{"formula": "reaction Ir(EtCp)(cod)* + O* → Ir(cyclo[CCH2CH2CHCHCH2CH2CH])(EtCp)* + OH* on Ir(111) precovered with 5.0 O per nm²", "case": "1.61 nm² cell, cod: 1,5-cyclooctadiene", "xc": "r2SCAN+rVV10//rev-vdW-DF2", "remark": "the same calculation in rev-vdW-DF2 missed its lab check on clean surfaces' barriers; a lower path, on which other bonds change too, may exist; only an estimate, as no saddle converged; the clean surface's cell may differ in width", "coverage-induced shift of the transition-state energy from its clean-surface value, both relative to the gas phase [eV]": 0.04}
{"formula": "non-crystalline SiO2 bearing 4.1 fluorine atoms per nm²", "case": "etch step (*O)SiF3 + HF(g) + H2O(g) → *OH + H2O(g) + SiF4(g) (HF breaking the last Si-O back bond, with H2O as the proton's relay; once the site has reacted with 1 HF), Si site with initial Si-F bond lengths of 1.56, 1.57 and 1.57 Å and Si-O of 1.61 Å, cleavage of the 1.61 Å bond, 1.45 nm² surface cell", "xc": "transition-state theory on r2SCAN+rVV10", "remark": "this method missed its lab check on barriers; one patch of a glass that a learned potential made; one site of one small amorphous model; the products lie above the transition state; the saddle may be that of another motion; the surface is metastable, as it has a lower form", "log base 10 of the per-second reaction rate constant of the adsorbed species at 25 °C": 2.2, "log base 10 of the per-second reaction rate constant of the adsorbed species at 250 °C": 6.1, "log base 10 of the per-second reaction rate constant of the adsorbed species at 600 °C": 8.1}
{"formula": "bare (100)-oriented MgO surface", "case": "ordered monolayer of the carboxylic acid C7H6O2 (R-COOH → RCOO* + H*, R = phenyl, H* on a surface anion)", "xc": "BEEF-vdW on rev-vdW-DF2 geometries", "remark": "not checked against measurements; a small difference, which magnifies errors", "differential reaction energy per molecule from 3.25 to 3.79 molecules/nm² (negative = favorable) [eV]": -2.7, "differential reaction energy per molecule from 3.79 to 4.55 molecules/nm² (negative = favorable) [eV]": -0.6}
{"formula": "Ca and Ti co-doped wurtzite Al0.67Sc0.33N (8.33% and 8.33% of cation sites, respectively)", "case": "fully relaxed, single Al24Sc16Ti4Ca4N48 SQS", "xc": "HSE06", "remark": "the same calculation in r2SCAN+rVV10 missed its lab check; functionals disagree widely", "square of the thickness-mode electromechanical coupling factor kt [%]": 27.7}
{"formula": "MoC", "sg": "P-6m2", "case": "Ga on Mo's site, rich limits set by the pure elements or spontaneous vacancies, ignoring other compounds", "xc": "optB86b-vdW on r2SCAN geometries", "remark": "not checked against measurements", "solution energy of Ga under Mo-rich conditions, relative to bulk Ga [eV]": 4.22, "solution energy of Ga under C-rich conditions, relative to bulk Ga [eV]": 3.77}
{"formula": "gas-phase reaction Hf(CH3O)(MeCp)2(CH3) + cyclo[CH2SiH2CH2SiH2] → Hf(CH2SiH2CH2SiH2(cyclo[CHCHCHCHC(CH3)]))(CH3O)(MeCp)(CH3)", "case": "second reactant: a molecular model of a carbosilane ring of two Si; surface modeled: a low-k organosilicate", "xc": "ωB97M-V//ωB97X-D3(BJ)", "remark": "not checked against measurements; another of the model's groups binds in the highest saddle, which may lie too low", "activation enthalpy ΔH‡ at 298 K for the singlet pathway from isolated reactants [kJ/mol]": 202.2}
{"formula": "bare RuAl(110)", "case": "ordered monolayer of the phosphonic acid C11H25O4P (R-PO(OH)2 → RPO3H* + ½ H2, R = 11-hydroxyundecyl), 3.19 molecules per nm², 2 per cell", "xc": "rev-vdW-DF2", "remark": "this kind of calculation missed its lab check; r2SCAN+rVV10's magnetism here may be an artefact", "coating thickness t (highest atom of the surface before coating to highest atom of the monolayer, H ignored) [Å]": 11.2}
{"formula": "gas-phase dissociative ionization e⁻ + NiCl2(NCMe) → NiCl2⁺ + MeCN + 2 e⁻", "case": "NCMe: acetonitrile", "xc": "CCSD(T)//ωB97X-D3(BJ)", "remark": "not checked against measurements; a ground state's spin is unsure", "thermodynamic threshold energy at 0 K [eV]": 12.55}
{"formula": "clean (0001) surface of cobalt", "case": "surface Co atom (bonded to 9 Co, and to Cl of the adsorbate; 0.1 Å above the adsorbate-free surface's top heavy atom; one of 10 alike) beside reacted GeCl4 (split into Ge (on Co) and 4 × Cl (on Co)), θ = 1.19 nm⁻²", "xc": "r2SCAN on r2SCAN+rVV10 geometries", "remark": "other products may be lower", "Bader charge on Co in the ground state [e]": 0.14, "Co Bader charge (core-hole state, incl. hole charge) [e]": 0.02, "on-site spin magnetic moment μs of Co (ground state, no core hole) [μB]": 1.86, "μ_spin(Co) with the core hole [μB]": 0.52, "difference between the highest and lowest initial-state Co 2p3/2 shifts of like atoms [eV]": 0.12}
{"formula": "substitutional Pt on the W site in amorphous WSi2", "case": "averaged over the different sites", "xc": "r2SCAN", "remark": "not checked against measurements; a learned potential made the glass", "formation energy of the substitutional atom, bulk Pt and W references [eV]": -0.40}
{"formula": "one adsorbed Zr atom on an Re(0001) substrate", "xc": "transition-state theory on RPBE with r2SCAN+rVV10's prefactor", "remark": "the same calculation in r2SCAN+rVV10 missed its lab check on barriers", "single-path hopping rate in the most favorable direction at 25 °C [s⁻¹]": 5.3e+08, "single-path hopping rate in the most favorable direction at 100 °C [s⁻¹]": 2.8e+09, "single-path hopping rate in the most favorable direction at 250 °C [s⁻¹]": 1.8e+10, "single-path hopping rate in the most favorable direction at 400 °C [s⁻¹]": 5.2e+10}
{"formula": "GeH4 on the bare In0.5Ga0.5As(110) surface", "case": "molecular adsorbate, areal density 0.69 nm⁻²", "xc": "ωB97M-V//r2SCAN+rVV10", "remark": "the same calculation in r2SCAN+rVV10 missed its lab check; the alloy is an ordered stand-in", "Ead (negative values indicate attraction to the surface) [eV]": -0.39}
{"formula": "reaction Al(MeCp)(CH3)2* → Al(MeCp)(CH3)* + CH3* on Al-terminated D023-ZrAl3(110)", "xc": "r2SCAN+rVV10//rev-vdW-DF2", "remark": "the same calculation in rev-vdW-DF2 missed its lab check; no saddle was found on the path; the top lies below the separated reactants or products", "barrier along the proposed path, relative to the adsorbed reactant [eV]": 0.00, "barrier along the proposed path, relative to the gas-phase reactant [eV]": -1.68}
{"formula": "amorphous Ga-Zn mixed oxide with a molar Ga-to-Zn ratio of 1:1", "case": "Zn atom (bonded to 4 O; 3.42 Å from the defect) at interstitial H (charge -1; as H on metal; nearest metals Zn at 1.7 Å, Ga at 1.8 Å, Zn at 3.1 Å, Zn at 3.2 Å and Ga at 3.2 Å)", "xc": "LAK on r2SCAN geometries", "remark": "such values missed their lab check; a learned potential made the glass; usually not the lowest form at this charge", "⁶⁷Zn C_Q [MHz]": 24.0}
{"formula": "Mo(N(CH3)2)4(gas) + 4 Si2Cl6(gas) → MoSi2(solid) + 6 SiCl4(gas) + 4 CH3NCH2(gas) + 2 H2(gas)", "xc": "optB88-vdW//rev-vdW-DF2", "remark": "this method missed its lab check, putting depositions too far uphill", "electronic energy change of the reaction, ΔE [eV]": 2.09, "ΔG_rxn (200 °C, each gas at 1 bar) [eV]": -3.11, "ΔG_rxn (300 °C, each gas at 1 bar) [eV]": -4.02, "ΔG_rxn (400 °C, each gas at 1 bar) [eV]": -4.93}
{"formula": "(111) face of bare nickel", "case": "ordered monolayer of the carboxylic acid C11H5F17O2 (R-COOH → RCOO* + ½ H2, R = 1H,1H,2H,2H-perfluorodecyl), areal density 2.4 nm⁻², 1-molecule supercell", "xc": "BEEF-vdW on rev-vdW-DF2 geometries", "remark": "this kind of calculation missed its lab check; such changes were mostly too negative", "change in work function after coating (Δφ) [eV]": 0.49}
{"formula": "amorphous indium gallium zinc oxide with an atomic ratio of In:Ga:Zn = 2:1:2", "case": "O atom (bonded to 1 In, 1 Ga and 1 Zn; to 1 In, 1 Ga and 2 Zn without the defect; 2.67 Å from the defect) at an O vacancy holding one H (charge +1; as H on metal; the missing O was bonded to 1 In, 1 Ga and 1 Zn; nearest metals Ga at 1.9 Å, Zn at 2.2 Å, Zn at 2.7 Å, In at 3.0 Å and Ga at 3.7 Å)", "xc": "r2SCAN", "remark": "such values missed their lab check; a learned potential made the glass; the sign means little, as η is near 1", "¹⁷O QCC (C_Q) [MHz]": 4.73, "EFG asymmetry parameter η": 0.96}
{"formula": "NiAl", "sg": "Pm-3m", "case": "Be-on-Ni substitution", "xc": "RPBE on r2SCAN geometries", "remark": "not checked against measurements", "solution energy of Be relative to bulk Be and bulk Ni [eV]": 1.34}
{"formula": "zincite (ZnO)", "case": "defect pair of an Ag-on-Zn substitution and a Li-on-Zn substitution, energetically preferred configuration in each charge state", "xc": "r2SCAN", "remark": "not checked against measurements", "(-/0) thermodynamic transition level above the valence band edge [eV]": 0.19, "∂(ε(0/-1) − E_VBM)/∂P [meV/GPa]": -7, "pressure dependence of the (0/-1) level depth below EC, d(EC − ET)/dP [meV/GPa]": 17}
{"formula": "anatase TiO2 with 1 Zn for Ti and 1 interstitial Zn in 16 formula units", "case": "lowest arrangement found, stress-free, space group Pmm2, the ideal anatase cell's axes a ≤ b, single domain at 0 K and fixed strain", "xc": "r2SCAN+rVV10 with PBEsol's Born charges and ε∞", "remark": "this method missed its lab check; functionals give different space groups; the cell is polar, so this may be a frozen ferroelectric's response", "mean zero-frequency dielectric permittivity ε(0)": 79.9, "a-axis static dielectric constant": 142, "static permittivity in the b direction": 72.0, "static relative permittivity along the c axis": 26.2}
{"formula": "amorphous In-Ga mixed oxide with a molar In-to-Ga ratio of 3:1", "case": "In atom (bonded to 6 O; 2.99 Å from the defect) at interstitial H (charge +1; as a hydroxyl; nearest metals In at 2.7 Å, In at 2.7 Å, In at 2.8 Å, In at 2.9 Å and In at 3.0 Å)", "xc": "r2SCAN", "remark": "not checked against measurements; a learned potential made the glass; includes a lasting rearrangement of the glass; without the cell's charged background, about 0.2 eV higher per unit of positive charge; with the core hole its sign may differ", "In 1s binding energy shift without final-state effects, relative to the In average in the defect-free film [eV]": -0.16, "In 1s binding energy shift without final-state effects, relative to the same atom in the absence of the defect [eV]": -0.03}
{"formula": "Si2Cl6* → SiCl2SiCl3* + Cl* elementary reaction on Si-terminated PtSi ((011) facet, axes b < a < c) with an Pt precoverage of 17.7 per nm²", "case": "1.58 nm² surface supercell", "xc": "harmonic transition-state theory on RPBE//rev-vdW-DF2", "remark": "may be too fast, as any rise to the separated fragments isn't counted", "log10 of the reactive sticking coefficient at 300 °C": -13.5}
{"formula": "monoclinic HfO2(-111), initially bare, with 0.8 HCl per nm² added", "case": "recoil ejection of HfCl from the surface, single trajectory, E_recoil = 22.91 eV, HfCl with its bridging ligands kicked collectively along the outward normal, 6 Hf–O + 2 Cl–Hf bonds to the surface, Hf depth 1.82 Å below the top atom, cell area 1.31 nm², 0 K", "xc": "r2SCAN molecular dynamics", "change in potential energy ΔU at t = 112.3 fs [eV]": 12.37, "change in potential energy ΔU at t = 136.3 fs [eV]": 14.11, "change in potential energy ΔU at t = 161.8 fs [eV]": 15.11, "change in potential energy ΔU at t = 193.3 fs [eV]": 16.74, "change in potential energy ΔU at t = 232.3 fs [eV]": 17.17, "change in potential energy ΔU at t = 269.8 fs [eV]": 15.54}
{"formula": "protolytic ligand exchange Mo(N(CH3)2)4 + HI → Mo(N(CH3)2)3I + HN(CH3)2 in the gas phase", "xc": "ωB97X-D3(BJ)", "length of the reacting Mo–N bond in the first reactant [Å]": 1.93, "Mayer bond order of the reacting Mo-N bond in the first reactant": 0.96, "q_Hirshfeld(Mo) in the first reactant [e]": 0.64, "R_H–I (reacting bond in reactant 2) [Å]": 1.61, "BO_Mayer(H–I) of the reacting bond in reactant 2": 0.99}
{"formula": "SnF4(001) slab", "case": "reaction Sn(CF3COO)2* + F* + CF3COOH(g) → Sn(CF3COO)3* + HF(g) at a top Sn atom (originally bonded to 6 F), surface unit cell of 1.65 nm²", "xc": "rev-vdW-DF2//r2SCAN+rVV10", "remark": "not checked against measurements; a state may be metastable", "reaction energy of the ligand's uptake [eV]": 0.22}
{"formula": "polar orthorhombic (Pca21) HfO2 with Sc on 6.25% of the cation sites and compensating vacancies on 1.56% of the O sites", "case": "clamped to the polar phase's (111) plane at +3% biaxial strain, in its own lowest orientation, one quasi-random Hf30Sc2O63 cell", "xc": "HSE06 on r2SCAN+rVV10 geometries", "remark": "not checked against measurements", "HOMO energy relative to the polar Pca2_1 film, anion-aligned [eV]": 0.00, "CBM relative to the polar Pca21 film's CBM, anion-aligned [eV]": 0.00}
{"formula": "h-BN-like AlN constrained to flat layers with 16.7% cation-site Y forming continuous columns along [0001]", "case": "no applied stress or strain, modeled with an Al40Y8N48 cell", "xc": "HSE06 on r2SCAN+rVV10 geometries", "remark": "not checked against measurements", "E − Ewz [meV per formula unit]": 293.8}
{"formula": "reaction CoCp(CO)2* → CoCp(CO)* + CO* on Co/Si-terminated CoSi(100) precovered with 6.4 Cl per nm²", "case": "1.56 nm² surface supercell", "xc": "harmonic transition-state theory on RPBE//rev-vdW-DF2", "remark": "the surface itself rearranges; the layer rearranges into a higher form than its reference, and a lower one may exist; the barrier may be too high, as the path starts above the reactants' lowest state; may be too fast, as any rise to the separated fragments isn't counted; the reactant is unbound in this method, so this means little", "log10 of the forward rate constant in s⁻¹ at 200 °C": 0.0, "log10 of the forward rate constant in s⁻¹ at 300 °C": 2.3, "log10 of the forward rate constant in s⁻¹ at 400 °C": 3.9}
{"formula": "clean (110) surface of tungsten", "case": "N atom (in C8H24N4Ta; bonded to 2 C and Ta) of the adsorbed product of the step Ta(NMe2)5 → Ta(NMe2)4* + NMe2*, θ = 0.88 nm⁻²", "xc": "PBEsol ΔSCF on r2SCAN+rVV10 geometries", "remark": "its lab check passed, but had no case like this; the product may have lower forms; the hole is probably overscreened in this small cell; a charge-transfer final state, so the main line may lie higher", "N 1s binding energy (referenced to the Fermi level, calibrated to one measured line) [eV]": 398.73}
{"formula": "monoclinic ZrO2", "sg": "P2_1/c", "case": "defect pair of a Ti-on-Zr substitution and interstitial O, charge +2, atom: Ti with 8 O at 1.92 to 2.24 Å, part of the defect", "xc": "r2SCAN", "ground-state Bader charge of Ti [e]": 2.30}
{"formula": "OH/H-terminated Ge(100)-(2×1) (one of each per dimer, all OH on one side of the row)", "case": "etch step (*Ge)2(*GeH)Ge(OH) + HF(g) → (*Ge)2GeF(OH) + *GeH2 (HF breaking the Ge-Ge dimer bond), reacting Ge with initial Ge–O 1.80 Å and Ge–Ge 2.44, 2.45, 2.51 Å, 2.51 Å bond cleaved, 1.28 nm² supercell", "xc": "rev-vdW-DF2//r2SCAN+rVV10", "remark": "r2SCAN+rVV10 missed its lab check on barriers", "activation energy Ea with respect to the adsorbed reactant state [eV]": 1.60, "transition-state energy relative to the separated reactants [eV]": 0.81, "reverse barrier height [eV]": 1.27}
{"formula": "gaseous MoO2ClI", "case": "name: chloroiododioxomolybdenum", "xc": "G0W0@ωB97X-D3(BJ)//ωB97X-D3(BJ)", "remark": "not checked against measurements", "binding energy of occupied level 13, counted from the highest, with levels of like energy grouped [eV]": 25.4, "binding energy of occupied level 14, counted from the highest, with levels of like energy grouped [eV]": 29.0}